First-principles data

| Formula | Case | Theory | Remark | Transition level above valence band of Si0.75Ge0.25 (0/-1) [eV] | Transition level below conduction band of Si0.75Ge0.25 (0/-1) [eV] | Transition level above valence band of amorphous SiO2 (0/-1) [eV] | Transition level below conduction band of amorphous SiO2 (0/-1) [eV] |
|---|---|---|---|---|---|---|---|
| a Ge vacancy near the interface of SiO2 on Si0.75Ge0.25(110) strained to Si | 4.8 Å into the Si0.75Ge0.25 from interface 1, at a site bonded to 1 Ge + 3 Si | HSE06 | one site in one model; a nearby site is lower; a lower state of another sort isn't counted; the carrier is trapped on other atoms nearby; this method missed its lab check | 0.50 | 0.39 | 4.32 | 3.15 |